Task: estimate the LDA result for K4Ca2Cd2BiSb3 (Fmm2).
Answer: formation energy referenced to the P4̄m2 phases of K₂CaCdSb₂ and K₂CaCdBi₂ 0.661 meV/atom

Task: estimate the r²SCAN+D3(BJ) result for monoclinic YHTe₂ (P2₁/m, no. 11).
Answer: electron effective mass m* 0.63 mₑ

Task: estimate the SevenNet-0 (machine-learned potential) result for monoclinic LuGdO₄ (Cm, no. 8) (remark: without LO-TO splitting).
Answer: ω_max(Γ) 665 cm-1

Q: What does r2SCAN give for orthorhombic Cu₂ZnSiS₄ (uniaxially strained by +1.5% along [001]) (remark: without LO-TO splitting)?
A: The ω_max(Γ) is 514 cm-1.